DFT results

otherwise H-covered Si(001)-2×1 with rebonded SB steps, reaction Sb(CH3)3(g) → Sb(CH3)2* + CH3* (dissociative adsorption) at two neighbouring rebonded atoms at a step's foot (bare Si and bare Si), 4.73 nm² cell
functional: r2SCAN+rVV10
Sb-Si bond length of the newly formed bond in the product: 2.59 Å
C-Si bond length of the newly formed bond in the product: 1.89 Å